Simulation summary

According to r2SCAN+D3(BJ), In$_{3}$Ga$_{2}$As$_{5}$ (indium gallium arsenide) (C2) has a formation energy from the elements of -0.39 eV/atom. At the PET-OMat-S (machine-learned potential) level, the (110) face of intermetallic ZrRuCoGa (F-43m) (4.3 Å slab) shows a surface energy per unit area of 1.67 J m⁻². According to DFT-PBEsol, Sr$_{2}$Ni$_{2}$S$_{5}$O (Amm2) has a mean atomic volume of 17.8 Å^3/atom. At the MACE-MPA-0+D3(BJ) (machine-learned potential) level, Se substituting for Sc in thortveitite (Sc2Si2O7) (C2/m) (1 in 8) shows a substitutional energy of 9.62 eV. According to DD-RSH-CAM, CaAgF$_{3}$ (calcium silver fluoride) (R3c) has a theoretical maximum bandgap in the neighbourhood of the Fermi energy of 7.796 eV and a theoretical highest occupied to lowest unoccupied eigenvalue gap of 7.796 eV. At the DFT-r2SCAN level, Ge$_{Al}$ in intermetallic Sc$_{2}$Cu$_{4}$Ga$_{3}$Al (P-4m2) (1/4 substitution) shows a substitutional energy of 0.23 eV. According to MGGAC, Ga$_{Fe}^{0}$ in YFe$_{2}$Ga$_{2}$C (yttrium iron gallium carbide) (P4/mmm) (cell size N$_{atoms}$ = 24) (remark: doubtful: a missing or small moment may come from starting with too little spin, or none) has an electronic density of states near the Fermi level (within about 0.4 eV) of 0.448 states/eV per atom. At the MS-PBEl level, manganese tungsten oxide (MnWO4) (Cmcm) (remark: not the ground state) shows a theoretical maximum bandgap in the neighbourhood of the Fermi energy of 1.799 eV and a theoretical highest occupied to lowest unoccupied eigenvalue gap of 1.799 eV.